At the HSE06 on r2SCAN geometries level, InAlP2 (P-4m2) with Cd on 12.5% of the Al sites (1.4×10²¹ cm⁻³) (ordered alloy, periodic array of neutral dopants, at the undoped r2SCAN lattice, no spin-orbit coupling) (remark: not checked against measurements) shows a M_rms·V_cell for dopant scattering of holes (q = 0.78 Å⁻¹, states 0.21 eV from E_v) of 66 eV Å³.
At the r2SCAN on r2SCAN+rVV10 geometries level, heavily P-doped γ-InSe (R3m), [P] = 3.4×10²⁰ cm⁻³ (2% of Se sites) (bulk vdW solid, neutral dopant array, 3-fold In-coordinated site in the lower half of the layer (z), undoped-host lattice parameters from r2SCAN+rVV10, site point group 3m, SOC off) (remark: not checked against measurements; another form is close in energy, and other methods may prefer it) shows a M_rms·V_cell for dopant scattering of holes (q = 0.62 Å⁻¹, states 0.27 eV from E_v) of 220 eV Å³.
At the TASK on r2SCAN geometries level, AlSb (F-43m) with Be on 6.25% of the Al sites (1.1×10²¹ cm⁻³) (periodic array of neutral dopants, at the undoped r2SCAN+rVV10 lattice, no spin-orbit coupling) (remark: not checked against measurements) shows a M_rms·V_cell for dopant scattering of holes (q = 0.72 Å⁻¹, states 0.22 eV from E_v) of 45 eV Å³.
At the r2SCAN level, 4H-SiC:Cd (P63mc, [Cd] = 1.3×10²¹ cm⁻³, 2.78% of C sites) (r2SCAN cell dimensions of the dopant-free crystal, periodic neutral dopants, h site 4-fold coordinated by Si, local point group 3m, spin-orbit effects excluded) (remark: not checked against measurements; another form is close in energy, and other methods may prefer it) shows a M_rms·V_cell for dopant scattering of holes (q = 0.79 Å⁻¹, states 0.27 eV from E_v) of 68 eV Å³.
According to HSE06 on r2SCAN geometries, BAs (F-43m) with Ge on 1.56% of the As sites (5.7×10²⁰ cm⁻³) (periodic array of neutral dopants, at the undoped r2SCAN lattice, no spin-orbit coupling) (remark: not checked against measurements) has a M_rms·V_cell for dopant scattering of holes (q = 0.57 Å⁻¹, states 0.35 eV from E_v) of 34 eV Å³.
According to LAK on r2SCAN geometries, Be-substituted GaAlAs2 (P-4m2, 12.5% of the Ga sublattice, dopant concentration 1.4×10²¹ cm⁻³) (ordered alloy, neutral dopants in a periodic supercell, undoped r2SCAN lattice parameters, without SOC) (remark: not checked against measurements) has a M_rms·V_cell for dopant scattering of holes (q = 0.78 Å⁻¹, states 0.23 eV from E_v) of 19 eV Å³.
At the TASK on r2SCAN+rVV10 geometries level, 2H-phase MoTe2 (P63/mmc) with 3.12% V-for-Mo substitution (dopant concentration 4.1×10²⁰ cm⁻³) (non-SOC calculation, bulk layered phase, ordered array of charge-neutral dopants, undoped lattice constants from r2SCAN+rVV10) (remark: not checked against measurements) shows a M_rms·V_cell for dopant scattering of holes (q = 0.89 Å⁻¹, states 0.13 eV from E_v) of 68 eV Å³.
At the TASK on r2SCAN geometries level, Be-doped AlP (F-43m, 7.6×10²⁰ cm⁻³, 3.12% of Al sites substituted) (without spin-orbit coupling, periodic arrangement of neutral dopant atoms, undoped bulk r2SCAN cell dimensions) (remark: not checked against measurements) shows a M_rms·V_cell for dopant scattering of holes (q = 0.57 Å⁻¹, states 0.15 eV from E_v) of 34 eV Å³.
According to HSE06 on r2SCAN geometries, Zn-doped SiGe (F-43m, 7.3×10²⁰ cm⁻³, 3.12% of Si sites substituted) (ordered alloy, neutral dopants in a periodic supercell, undoped r2SCAN lattice parameters, without SOC) (remark: not checked against measurements) has a M_rms·V_cell for dopant scattering of holes (q = 0.57 Å⁻¹, states 0.34 eV from E_v) of 170 eV Å³.
At the HSE06 on r2SCAN geometries level, AlSb (F-43m) with Si on 6.25% of the Sb sites (1.1×10²¹ cm⁻³) (periodic array of neutral dopants, at the undoped r2SCAN+rVV10 lattice, no spin-orbit coupling) (remark: not checked against measurements) shows a M_rms·V_cell for dopant scattering of holes (q = 0.72 Å⁻¹, states 0.22 eV from E_v) of 30 eV Å³.
At the r2SCAN level, Be-doped SiGe (F-43m, 3.7×10²⁰ cm⁻³, 1.56% of Si sites substituted) (ordered alloy, neutral dopants in a periodic supercell, undoped r2SCAN lattice parameters, without SOC) (remark: not checked against measurements) shows a M_rms·V_cell for dopant scattering of holes (q = 0.49 Å⁻¹, states 0.26 eV from E_v) of 72 eV Å³.